DFT results

The coherent (111) twin boundary with anions at the boundary plane in HfN (Fm$\bar{3}$m) was studied in LDA on r2SCAN geometries (remark: not checked against measurements), where its fault energy per unit area equals 1091 mJ/m².
antipolar orthorhombic (Pbca) ZrO2 with Ge on 6.25% of the cation sites, with the dopants filling adjacent cation planes in turn, normal to the polar phase's c axis (stress-free, Zr30Ge2O64 cell) was studied in r2SCAN+rVV10 (remark: not checked against measurements), where its calculated bandgap (counting any defect levels) equals 3.80 eV.
A C atom (in CH2O; bonded to 2 H and O, and to O of the surface) of reacted HCHO (turned into CH3O2 (with OH from the slab, on Al)) on OH-terminated amorphous Al$_{2}$O$_{3}$ (7.2 OH nm⁻²) (coverage 0.90 per nm²) was studied in r2SCAN ΔSCF on r2SCAN+rVV10 geometries (remark: not checked against measurements; one small patch, and a learned potential made the glass; the surface is metastable, as it has a lower form; other products may be lower), where its C 1s BE shift from the gas-phase HCHO value for C with bonds to 2 H and O equals -1.96 eV, its initial-state part of the C 1s shift (relative to C bonded to 2 H and O in gaseous HCHO) equals -0.26 eV and its final-state (screening) part of the C 1s shift (relative to C bonded to 2 H and O in gaseous HCHO) equals -1.70 eV.
Cr on Sn's site in alpha-SnO (P4/nmm) (in the growth that favours it most, with chemical potentials relative to the elements of -1.87 eV for Cr and 0 eV for Sn) was studied in r2SCAN+rVV10 with HSE06 band edges (remark: an unsure finite-size correction; not checked against measurements), where its E$_{form}$ at the VBM (q = 0) equals 1.43 eV and its formation energy for E$_{F}$ in the middle of the band gap equals 1.43 eV.
The etch step (*Si)SiH3 + H(g) → *Si• + SiH4(g) (H• breaking the last Si-Si back bond; once the site has reacted with 2 H2) on Si(111), with one H on each top Si atom (1.15 nm² cell) was studied in RPBE//r2SCAN+rVV10 (remark: r2SCAN+rVV10 missed its lab check on barriers; its electronic state is in doubt; no saddle was found; semilocal DFT tends to lower or remove radicals' barriers), where its overall energy barrier, desorption included (largest energy rise from any state to any later state) equals 0.00 eV.
oxygen interstitial defect in amorphous In-Ga-Zn oxide of metal composition In:Ga:Zn = 5:1:6 (at a site where it rests at charge 0 as a peroxide ion, with O bonded to Zn at 2.15 Å, In at 2.26 Å, Zn at 2.45 Å, and O bonded to Zn at 2.01 Å, In at 2.23 Å, Ga at 2.32 Å) was studied in hybrid DFT (HSE06) (remark: a learned potential made the glass; not checked against measurements, and a related check on crystals missed; the RPA puts such levels lower in energy; one site in one model), where its (0/2−) defect level below the bottom of the conduction band equals 0.42 eV.
the aqueous [MoCl$_{2}$(OH)$_{2}$(H$_{2}$O)$_{2}$]⁻ ion (octahedral, quartet) was studied in B3LYP-D4/C-PCM with no outer waters, where its bond length r(O-H) at the H bearing the most positive charge equals 0.972 angstrom, its zero-point energy correction equals 198.9 kJ/mol and its ligancy of Mo equals 6.
An O atom (bonded to 1 In and 2 Ga; 3.31 Å from the defect) at interstitial H (charge -1; as a hydroxyl; nearest metals Ga at 2.5 Å, Ga at 2.7 Å, In at 2.8 Å, In at 3.0 Å and Ga at 3.2 Å) in amorphous In-Ga-Zn-O (In:Ga:Zn = 2:3:1) was studied in DFT (r2SCAN) (remark: such values missed their lab check; a learned potential made the glass; it may ionize in a larger cell; metals trap two of the electrons, and in HSE06 such forms are almost never as stable as charge +1), where its nuclear quadrupole coupling constant C_Q of ¹⁷O equals 5.91 MHz and its η (EFG) equals 0.83.
Within hybrid DFT (HSE06), Li$_\text{Ga}$ in GaInZnO$_{4}$ (R3m) (remark: a charge may not be stable; the host's gap may be too narrow) is found to have a (+/0) defect level above the top of the valence band of 0.63 eV, a (+/0) defect level below the bottom of the conduction band of 2.43 eV, a (0/−) defect level above the top of the valence band of 0.76 eV and a (0/−) defect level below the bottom of the conduction band of 2.29 eV.
Within PBEsol on HSE06 geometries, Si on Ga's site with added H (charge +2; 2.2 Å into the amorphous InGaZnO4 from the interface; nearest its centre are O at 1.1 Å, Zn at 1.9 Å and O at 1.9 Å) in a stack of a-Al$_{2}$O$_{3}$ on a-InGaZnO$_{4}$ (remark: atoms' shifts narrowly missed their lab check; one small model of the interface; includes a wider rearrangement of the stack) is found to have a defect-induced initial-state O 1s CLS of a single atom at 1.1 Å from the centre of the defect of 0.91 eV, a defect-induced initial-state Zn 2p CLS of a single atom at 1.9 Å from the centre of the defect of 0.38 eV, a defect-induced O 1s XPS binding energy shift in the initial-state approximation for the one atom of the lower-valued of 2 types located 1.9 Å from the center of the defect of 0.19 eV, a change in O 1s binding energy on introducing the defect (initial-state model, single atom, higher in value of 2 kinds of site 1.9 Å from the defect centre) of 1.20 eV, a defect-induced initial-state Ga 2p CLS of a single atom at 2.0 Å from the centre of the defect of 0.61 eV and a defect-induced initial-state O 1s CLS of a single atom at 2.8 Å from the centre of the defect of 0.82 eV.
Within rev-vdW-DF2//r2SCAN+rVV10, the reaction Ru(tmm)(CO)3 → C7H5O3Ru* + H* (by C-H scission; Ru(tmm)(CO)3 = tricarbonyl(trimethylenemethane)ruthenium) at a full inhibitor layer of pyridine (bound by pyridine → C5H4N* + ½ H2; 4.6 per nm²), less one molecule per cell, on bare molybdenum(110) (1.54 nm² cell) (remark: not checked against measurements; the inhibitors move aside, over an unknown barrier) is found to have an energy of the transition state with respect to the separated reactants of 0.78 eV, an activation energy E$_{a}$ referenced to the adsorbed state of 1.23 eV, a transition-state destabilization by the inhibitor (positive if raised), inhibited minus uninhibited surface at their respective best sites of 5.39 eV and an E(adsorbed products) − E(separated reactants) of -0.37 eV.
Interstitial H next to interstitial O in monoclinic ZrO2 (P21/c) (charge +1, on the O site with 3 Zr at 2.05 to 2.16 Å, atom: O with 1 O at 1.49 Å and 3 Zr at 2.21 to 2.23 Å, bonded to the defect's own O) was studied in HSE06 ΔSCF on r2SCAN geometries (remark: such values missed their lab check), where its oxygen 1s core-electron binding energy minus its value at the same site in the defect-free lattice equals 3.01 eV and its O 1s core-level binding energy shift relative to the average over O sites in the perfect crystal equals 2.77 eV.
the gas-phase dissociation ZnCl(NC4H8)⁺ → ZnCl + NC4H8⁺ (rearranged) (ligand: pyrrolidino) was studied in ωB97M-V//ωB97X-D3(BJ) (remark: not checked against measurements), where its energy of dissociation at 0 K equals 0.40 eV.
the gas-phase reaction PF3 → PF2 + F was studied in a collision-limit estimate on ωB97M(2)//PBE0-D3(BJ) with Lindemann falloff (remark: not checked against measurements), where its upper bound on the rate constant as log10(k/s⁻¹), 300 °C, 100 Pa N$_{2}$ equals -35.9.
Within DFT (r2SCAN), H$_\text{i}$ in Rh (Fm$\bar{3}$m) (under 1 bar of H2, if no compound forms) is found to have a log₁₀ solubility of H (H/host atomic ratio) at 100 °C of -6.1, a log₁₀ solubility of H (H/host atomic ratio) at 400 °C of -4.8 and a log₁₀ solubility of H (H/host atomic ratio) at 800 °C of -4.1.
Sn substituting for Zn, with H added, near the a-Al$_{2}$O$_{3}$/a-InGaZn$_{4}$O$_{7}$ interface (2.3 Å into the amorphous InGaZn4O7 from interface 1) was studied in hybrid DFT (HSE06) (remark: one site in one model), where its M$_{tot}$ (spin) for charge state +3 equals 0.00 μB.